{"formula": "ZrO₂", "sg": "P4₂/nmc", "case": "tetragonal phase, tensile loading in the [110] direction, all other stress components relaxed", "xc": "RPBE", "remark": "not checked against measurements; in r2SCAN an instability sets in before the peak", "critical engineering strain εc at peak tensile stress [%]": 40}
{"formula": "MgAl₂O₄", "sg": "Fd3̄m", "case": "spinel-type structure, tensile loading in the [100] direction, remaining stresses relaxed to zero", "xc": "r²SCAN", "remark": "not checked against measurements; in r2SCAN an instability sets in before the peak", "critical engineering strain εc at peak tensile stress [%]": 22.5}
{"formula": "SiC", "sg": "P63mc", "case": "wurtzite structure, in tension along [10-10], other stresses relaxed", "xc": "GGA-PBEsol", "remark": "not checked against measurements", "critical engineering strain εc at peak tensile stress [%]": 18.6}
{"formula": "Ti₂AlC", "sg": "P6₃/mmc", "case": "MAX structure, stretched along [101̄0] with every other stress component held at zero", "xc": "GGA-PBEsol", "remark": "not checked against measurements; in r2SCAN an instability sets in before the peak", "critical engineering strain εc at peak tensile stress [%]": 20}